| Compound | Symmetry | System | Functional | ⁶⁹Ga quadrupolar coupling constant C_Q [MHz] | Local spin population from Voronoi analysis [electrons] |
|---|---|---|---|---|---|
| wurtzite GaN | P6_3mc, hexagonal | B–Mn complex (B_Ga–Mn_Ga), charge -1, spin 5/2, about C1 symmetry, nucleus: Ga with 4 N at 1.90 to 1.97 Å, 3.2 Å from the atom with the most spin | DD-PBE0 on HSE06 geometries | -12.5 | 0.011 |